* Ge2BiGaTe5 [P3m1, trigonal]: rVV10 average volume per atom 31 Å³/atom
* ordered Sr0.5Ca0.5ZrO3 [Fm-3m, cubic]: DFT-PBEsol average volume per atom 14 Å³/atom